{"formula": "hexagonal BN", "case": "complex formed by a N vacancy defect and Be at the B position (Vac_N–Be_B), at the measured lattice, charge 0, atom: B with 2 N at 1.43 to 1.45 Å, 1.4 Å from the defect", "xc": "r2SCAN ΔSCF", "remark": "such values missed their lab check, which had only other elements", "ΔBE(B 1s) vs. defect-free bulk [eV]": 0.33, "initial-state B 1s binding-energy shift with respect to the pristine crystal [eV]": 1.21, "core-hole screening component of the boron 1s XPS chemical shift vs. the defect-free crystal [eV]": -0.88}
{"formula": "wurtzite AlN", "sg": "P63mc", "case": "B on Al's site next to Ge on Al's site, charge -1, atom: B with 3 N at 1.39 to 1.57 Å, part of the defect", "xc": "PBEsol ΔSCF on r2SCAN geometries", "remark": "such values missed their lab check, which had only other elements", "B 1s core-level shift with respect to B_Al in the 0 charge state [eV]": -2.06}
{"formula": "periclase (MgO)", "case": "complex formed by Ga at the Mg position and B at the Mg position (Ga_Mg–B_Mg), charge 0, atom: B with 2 O at 1.38 Å and 1 Ga at 1.91 Å, part of the defect", "xc": "PBEsol ΔSCF on r2SCAN geometries", "remark": "such values missed their lab check, which had only other elements", "B 1s core-level shift with respect to B_Mg in the +1 charge state [eV]": -2.54}
{"formula": "clean 4H-SiC (11-20)", "case": "B atom (in BCl2; bonded to 2 Cl, and to C of the surface) of reacted BCl3 (split into BCl2 (on C and Si) and Cl (on Si)), adsorbed at an areal density of 0.93/nm²", "xc": "r2SCAN ΔSCF on r2SCAN+rVV10 geometries", "remark": "not checked against measurements; other products may be lower; less sure, as electrons probably drifted into a level that the hole pulls down", "shift in B 1s core ionisation energy relative to boron attached to 3 Cl in BCl3 gas [eV]": -3.00, "electronic relaxation part of the boron 1s XPS shift, referenced to B attached to 3 Cl in BCl3 vapour [eV]": -3.02}
{"formula": "wurtzite GaN", "sg": "P63mc", "case": "B on Ga's site next to In on Ga's site, charge 0, atom: B with 4 N at 1.62 to 1.69 Å, part of the defect", "xc": "PBEsol ΔSCF on r2SCAN geometries", "remark": "such values missed their lab check, which had only other elements", "B 1s core-level shift with respect to B_Ga in the 0 charge state [eV]": -0.05}
{"formula": "hydroxylated wurtzite ZnO(10-10) (OH_t 3.0 nm⁻², OH_br 3.0 nm⁻², H2O 3.0 nm⁻²)", "case": "B atom (in BCl2; bonded to 2 Cl, and to 2 O of the surface) of the adsorbed product of the step O-H* + BCl3 → O-BCl2* + HCl, adsorbed at an areal density of 0.75/nm²", "xc": "HSE06 ΔSCF on r2SCAN+rVV10 geometries", "remark": "not checked against measurements; the product may have lower forms", "shift in B 1s core ionisation energy relative to boron attached to 3 Cl in BCl3 gas [eV]": -2.36}
{"formula": "amorphous HfO2 bearing 6.7 fluorine atoms per square nanometer", "case": "B atom (bonded to 3 Cl, and to O of the surface) of intact adsorbed BCl3, adsorbed at an areal density of 0.84/nm²", "xc": "PBEsol ΔSCF on r2SCAN+rVV10 geometries", "remark": "not checked against measurements; one small patch, and a learned potential made the glass; the surface is metastable, as it has a lower form", "shift in B 1s core ionisation energy relative to boron attached to 3 Cl in BCl3 gas [eV]": -1.43}
{"formula": "zinc-blende GaAs", "case": "complex formed by B at the Ga position and an As antisite on the Ga site (B_Ga–As_Ga), charge +2, atom: B with 4 As at 2.15 to 2.20 Å, part of the defect", "xc": "r2SCAN ΔSCF", "remark": "such values missed their lab check, which had only other elements; one k-point can split like atoms by about 0.3 eV", "B 1s core-level shift with respect to B_Ga in the 0 charge state [eV]": 0.51, "B 1s initial-state CLS vs. B_Ga (q = 0) [eV]": 0.52, "final-state relaxation contribution to the B 1s BE shift (reference: B on the Ga sublattice at charge 0) [eV]": -0.01}
{"formula": "HfSiO4", "sg": "I4_1/amd", "case": "complex formed by F at the O position and B at the Si position (F_O–B_Si), charge 0, atom: B with 3 O at 1.39 to 1.40 Å, part of the defect", "xc": "HSE06 ΔSCF on r2SCAN geometries", "remark": "such values missed their lab check, which had only other elements", "B 1s core-level shift with respect to B_Si in the -1 charge state [eV]": 0.49}
{"formula": "(0001) face of hexagonal-phase La2O3 after hydroxylation, with OH at an areal density of 10.0 nm⁻²", "case": "B atom (in B2H6; bonded to 4 H) of reacted B2H6 (rearranged), adsorbed at an areal density of 0.83/nm²", "xc": "r2SCAN ΔSCF on r2SCAN+rVV10 geometries", "remark": "not checked against measurements; one of several forms of this termination; the surface is metastable, as it has a lower form; other products may be lower; a little less sure, as it converged slowly", "B 1s core-level shift with respect to B bound to 4 H and another B in gaseous B2H6 [eV]": -4.74, "relaxation contribution to the B 1s chemical shift, referenced to boron bonded to 4 H and one B in the free B2H6 molecule [eV]": -2.05}
{"formula": "wurtzite BeO", "sg": "P6_3mc", "case": "complex formed by Li at the Be position and B at the Be position (Li_Be–B_Be), charge 0, atom: B with 4 O at 1.45 to 1.53 Å, part of the defect", "xc": "r2SCAN ΔSCF", "remark": "such values missed their lab check, which had only other elements", "B 1s core-level shift with respect to B_Be in the +1 charge state [eV]": -0.75, "B 1s initial-state CLS vs. B_Be (q = +1) [eV]": -0.77, "final-state relaxation contribution to the B 1s BE shift (reference: B on the Be sublattice at charge +1) [eV]": 0.02}